DFT (PBEsol) gives Li2Lu2Pd2SnSi (R3m) a lowest ω_opt(Γ) (< 0 if imaginary) of 68.04 cm-1. DFT (PBEsol) gives Ta3W3Ru2 (Immm) a lowest ω_opt(Γ) (< 0 if imaginary) of 70.02 cm-1. HSE06 hybrid DFT predicts that CoMoAs2 (P63/mmc) has a lowest ω_opt(Γ) (< 0 if imaginary) of 115.9 cm-1. PET-OMat-S (machine-learned potential) predicts that CaLa2Ag6 (P6/mmm) has a lowest ω_opt(Γ) (< 0 if imaginary) of 59.01 cm-1. DFT (PBEsol) gives Ru3Te2 (R32) a lowest ω_opt(Γ) (< 0 if imaginary) of -57.38 cm-1. DFT (PBEsol) gives Zr4Ru (R-3m) a lowest ω_opt(Γ) (< 0 if imaginary) of 113.3 cm-1, a reflectance at 589 nm of 58.38 %, a refractive index at a wavelength of 589 nm of 3.591, a refractive index at a wavelength of 193 nm of 0.915 and an extinction coefficient at 193 nm of 2.436. HSE06 hybrid DFT predicts that W2RuPt9 (P4/mmm) has a lowest ω_opt(Γ) (< 0 if imaginary) of 60.58 cm-1. DFT (PBEsol) gives Cd4Te3S (Pm-3m) a lowest ω_opt(Γ) (< 0 if imaginary) of -69.00 cm-1. DFT (PBEsol) predicts that CaPbTe2 (P4/mmm) has a lowest ω_opt(Γ) (< 0 if imaginary) of 31.81 cm-1, a lowest photon energy hν with α ≥ 10 μm⁻¹ of 1.400 eV, a reflectance at 589 nm of 61.89 %, a refractive index at a wavelength of 589 nm of 4.274, an extinction coefficient at 589 nm of 4.129 and a refractive index at a wavelength of 193 nm of 1.087. PET-OMat-S (machine-learned potential) gives BiFe2F9 (P321) (remark: not the ground state; doubtful: it relaxed to a cell whose proportions differ from the given one's by over 8%) a lowest ω_opt(Γ) (< 0 if imaginary) of 72.89 cm-1. MACE-MPA-0 (machine-learned potential) gives AlZn2SbO6 (R3) a lowest ω_opt(Γ) (< 0 if imaginary) of 110.5 cm-1. MACE-MPA-0 (machine-learned potential) predicts that W3CrMn8 (P3m1) has a lowest ω_opt(Γ) (< 0 if imaginary) of 62.64 cm-1. PET-OMat-S (machine-learned potential) predicts that Co2Rh3NiAl6 (Pm) has a lowest ω_opt(Γ) (< 0 if imaginary) of 112.4 cm-1. r2SCAN meta-GGA predicts that TiGe (Cmmm) (cell parameters taken from TiSi) has a lowest ω_opt(Γ) (< 0 if imaginary) of 122.9 cm-1. PET-OMat-S (machine-learned potential) gives CoPtPb8 (C222) a lowest ω_opt(Γ) (< 0 if imaginary) of 26.71 cm-1. PET-OMAD-S (machine-learned potential) gives Ag3Al4 (R-3m) a lowest ω_opt(Γ) (< 0 if imaginary) of 50.85 cm-1.